With PBE, we obtain for MoAl (space group P4/nmm) a magnetic moment per atom of 0.00 μB per atom.